Within PBEsol on HSE06 geometries, a defect pair of a Fe interstitial defect and a H interstitial defect (Feᵢ–Hᵢ) in diamond cubic Si (charge +1, spin 1, about Cs symmetry, nucleus: Si with 4 Si at 2.34 to 2.36 Å and 1 H at 2.41 Å, 4.63 Å from the atom with the most spin) is found to have a spin-up minus spin-down electron count in the atom's Voronoi cell of -0.002 electrons.